First-principles data

* NiAs-type TiAs (space group P63/mmc): PBEsol+DMFT at 600 K with a fixed double counting, paramagnetic paramagnetic DMFT band gap 0.0 eV, mass enhancement m*/m from DFT+DMFT 1.3, γ per formula unit (DMFT) 5.1 mJ/(mol K²), largest single-axis instantaneous local moment from dynamical mean-field theory 1.61 Bohr magnetons, largest dynamically screened local magnetic moment along a single axis in the paramagnetic phase (DMFT) 0.2 Bohr magnetons